Calculations on Au$_{3}$Cu$_{3}$Sn$_{2}$ (No. 187) (+2% isotropic strain within the (0001) plane) with DFT (LDA) yield a near-Fermi-level density of states (DOS, window half-width ≈ 0.2 eV) of 0.288 states/eV per atom.
With vdW-DF2, we obtain for NiAuSn$_{8}$ (No. 21) (+4.5% [001] uniaxial strain, lateral dimensions fixed) a near-Fermi-level density of states (DOS, window half-width ≈ 0.2 eV) of 0.442 states/eV per atom.